First-principles data

* amorphous InGaZnO4 (cooled at 270 K/ps), Ga atom (bonded to 4 O at 1.80 to 1.91 Å) (the higher in coupling of 2 such), defect-free, quenched sample 7: r2SCAN (remark: such values missed their lab check; a learned potential made the glass) quadrupole coupling C_Q of ⁷¹Ga 24.0 MHz, field-gradient asymmetry η 0.85
* amorphous 3:1:2 indium-gallium-zinc oxide, Ga atom (bonded to 4 O; 3.17 Å from the defect) at an O vacancy holding two H (charge 0; as two H on metals; the missing O was bonded to 2 In, 1 Ga and 1 Zn; nearest metals In at 2.1 Å, In at 2.1 Å, Ga at 2.3 Å, Zn at 2.8 Å and Ga at 3.3 Å): LAK on r²SCAN geometries (remark: such values missed their lab check; a learned potential made the glass; includes a lasting rearrangement of the glass) quadrupole coupling C_Q of ⁷¹Ga -14.8 MHz
* amorphous form of Ga2O3, Ga atom (bonded to 5 O at 1.89 to 2.11 Å), pristine structure from quench run 3: r²SCAN with semicore states (remark: such values missed their lab check; a learned potential made the glass) quadrupole coupling C_Q of ⁷¹Ga 19.3 MHz
* amorphous 2:1:1 indium-gallium-zinc oxide, Ga atom (bonded to 4 O; 2.93 Å from the defect) at interstitial H (charge -1; as H on metal; nearest metals Ga at 1.6 Å, In at 2.1 Å, Ga at 2.9 Å, Ga at 3.3 Å and Ga at 3.7 Å): HSE06 on r²SCAN geometries (remark: such values missed their lab check; a learned potential made the glass; usually not the lowest form at this charge; includes a lasting rearrangement of the glass) quadrupole coupling C_Q of ⁷¹Ga -26.7 MHz